{"compound": "half-Heusler HfPtPb", "method": "HSE06", "calculated least direct gap [eV]": 1.47, "calculated band gap with spin-orbit coupling [eV]": 0.92}